DFT results

[SevenNet-l3i5 (machine-learned potential)] MnNiP (#189), (0001) plane strained biaxially by +1.5%: E(ε) − E(0) = 3.816 meV atom⁻¹, average in-plane normal stress (+ tensile, − compressive) = 3.381 GPa
[MS2] Be2GaN2Cl (P-6m2): formation enthalpy = -0.49 eV/atom